Calculated properties

SevenNet-0 (machine-learned potential) run on NbW2Mo (P2/m) finished: lowest ω_opt(Γ) (< 0 if imaginary) = 75.66 cm-1
SevenNet-l3i5 (machine-learned potential) run on cubic Eu3Ga (Fm-3m) finished: lowest ω_opt(Γ) (< 0 if imaginary) = 32.24 cm-1
DFT (PBEsol) run on In3P2As (Imm2) finished: lowest ω_opt(Γ) (< 0 if imaginary) = 55.06 cm-1
DFT (PBEsol) run on cubic Ag2InGe (Fm-3m) finished: lowest ω_opt(Γ) (< 0 if imaginary) = 69.73 cm-1